First-principles data

Within TASK, monoclinic Hg6PbZnSe8 [#6] is found to have a computed band gap of 0.52 eV.
Within PBEsol+SOC, orthorhombic PdCo [#51] (+3% biaxial strain in the (001) plane, other dimensions held) is found to have a computed band gap of 0.00 eV. Measurements on unstrained Pd0.5Co0.5 (alloy) find a band gap of 0 eV (metallic, no gap).